{"compound": "Ta", "space_group": "Im-3m", "system": "free-standing 3.04 nm thick (110) film, 13 atomic layers, 300 K, current along [001]", "method": "DFT (r2SCAN)", "remark": "not checked against measurements; a lower magnetic state may have been missed", "ballistic electrical conductance per unit transverse length [G₀/nm]": 63.7, "Sharvin conductance per unit area [×10¹⁵ S/m²]": 1.62, "ballistic conductance per unit area relative to bulk": 0.921, "ratio of electrical conductivity to that of the bulk for a common constant relaxation time": 0.857}
{"compound": "W", "space_group": "Im-3m", "system": "free-standing 3.02 nm thick (111) film, 33 atomic layers, 300 K, current along [10-1]", "method": "PBEsol on rescaled r2SCAN geometries", "remark": "not checked against measurements", "ballistic electrical conductance per unit transverse length [G₀/nm]": 17.3, "Sharvin conductance per unit area [×10¹⁵ S/m²]": 0.446, "ballistic conductance per unit area relative to bulk": 0.492, "ratio of electrical conductivity to that of the bulk for a common constant relaxation time": 0.249}
{"compound": "gaseous aluminium triiodide (AlI3)", "system": "Al atom (bonded to 3 I), isolated molecule", "method": "HSE06 ΔSCF on r2SCAN+rVV10 geometries", "remark": "its lab check passed, but lacked some of these elements", "ΔEB(Al 2p3/2) relative to Al bound to 3 Cl in AlCl3(g) [eV]": -0.91}
{"compound": "gas-phase reaction TiI(OMe)3 → TiI(OMe)2 + OMe", "method": "a collision-limit estimate on ωB97M-V//PBE0-D3(BJ)", "remark": "not checked against measurements; unsure, as CCSD(T) disagrees", "upper limit of log10 k∞ (k∞ in s⁻¹) at 200 °C": -21.4, "upper limit of log10 k∞ (k∞ in s⁻¹) at 300 °C": -14.2, "upper limit of log10 k∞ (k∞ in s⁻¹) at 400 °C": -9.2}
{"compound": "AlN (wurtzite), La content 33.3% of cation sites", "system": "(0001) film at -2% biaxial strain, one quasi-random Al32La16N48 cell", "method": "DFT (r2SCAN)", "remark": "the same calculation in r2SCAN+rVV10 missed its lab check", "ion-clamped dielectric constant perpendicular to c": 5.99, "high-frequency dielectric constant parallel to the c axis": 6.04}
{"compound": "CuAu-I ordered InGaAs2", "space_group": "P-4m2", "system": "vacancy of In, net spin 1 μB at charge 0 and 2 μB at charge -1", "method": "DD-r2SCAN", "remark": "such values missed their lab check", "vertical emission energy for recombination of a conduction band electron with the defect in charge state 0 [eV]": 0.27, "vertical photoionization energy for hole emission from charge state 0 [eV]": 0.38}
{"compound": "Al in place of Zr in the TiN(111)/Hf0.5Zr0.5O2 (orthorhombic)/TiN(111) heterostructure with a surplus of 5.6 O per nm²", "system": "5.4 Å from the electrode's outer plane at interface 1, in the orthorhombic Hf0.5Zr0.5O2, at a site bonded to 7 O, 6.3×10¹³ per cm²", "method": "DFT (r2SCAN)", "remark": "one site in one model; the oxide holds a little charge at the Fermi level", "defect charge state q at the Fermi level of the electrode [e]": -1}
{"compound": "Al0.83Sc0.17N (wurtzite), Ga content 33.3% of cation sites", "system": "stress-free, one quasi-random Al24Ga16Sc8N48 cell, single domain", "method": "DFT (LDA)", "remark": "not checked against measurements", "piezoelectric coefficient e33 [C/m²]": 1.68, "piezoelectric coefficient e31 [C/m²]": -0.65, "piezoelectric coefficient e15 [C/m²]": -0.34, "effective piezoelectric stress coefficient e31,f of a clamped film [C/m²]": -1.35}